Simulation summary

Calculations on the Ag vacancy (VAg) in Al2CuAgS4 (I-42m) with hybrid DFT (HSE06) yield an acceptor level (−1/0) above E_v of 0.25 eV and an acceptor level (−1/0) below E_c of 2.33 eV.
With RPA+ on HSE06's orbitals, we obtain for interstitial Ni (Ni_i) diffusion in monoclinic zirconium(IV) oxide (q=0) (remark: this method missed its lab check) an E_m in the (1 0 0) plane of 1.83 eV.
With r2SCAN with HSE06 band edges, we obtain for Mg on Ga's site in chalcopyrite Ga2AsP (I-42d) (in the growth that favours it most) a formation energy ΔE_f with the Fermi level at the center of the bandgap of 0.26 eV.
Calculations on the Nb–vacancy complex (NbTi–VO) in anatase (titanium(IV) oxide) with hybrid DFT (HSE06) yield a pair binding energy (positive if bound) for (Nb_Ti-V_O)^{+3} from Nb_Ti^{+1} + V_O^{+2} of -0.45 eV.
Calculations on double perovskite strontium yttrium tantalate(10-1) (outermost layer O, subsurface O and O) with DFT (r2SCAN) yield a shift of the outer O atoms toward the vacuum, relative to the slab midplane of -0.36 Å.
Calculations on NiTmC2(100) (Amm2) (outermost layer half a plane of Tm, subsurface NiC2) with DFT (r2SCAN) yield a surface energy σ of 2.06 J m-2.
With r2SCAN with HSE06 band edges, we obtain for the Zn vacancy (VZn) in wurtz-kesterite CZSiS (remark: further charges may be stable) a double acceptor level (−2/−1) above E_v of 0.49 eV and a double acceptor level (−2/−1) below E_c of 2.57 eV.
With PBE0, we obtain for the C–Si complex (CO–SiAl) in sapphire (aluminum(III) oxide) a pair binding energy (positive if bound) for (C_O-Si_Al)^{+3} from C_O^{+2} + Si_Al^{+1} of -0.13 eV, a pair binding energy (positive if bound) for (C_O-Si_Al)^{+2} from C_O^{+1} + Si_Al^{+1} of 0.45 eV, a pair binding energy (positive if bound) for (C_O-Si_Al)^{+1} from C_O^{0} + Si_Al^{+1} of 0.81 eV, a pair binding energy (positive if bound) for (C_O-Si_Al)^{0} from C_O^{-1} + Si_Al^{+1} of 1.47 eV, a pair binding energy (positive if bound) for (C_O-Si_Al)^{-1} from C_O^{-2} + Si_Al^{+1} of 2.09 eV and a pair binding energy (positive if bound) for (C_O-Si_Al)^{-3} from C_O^{-2} + Si_Al^{-1} of 1.06 eV.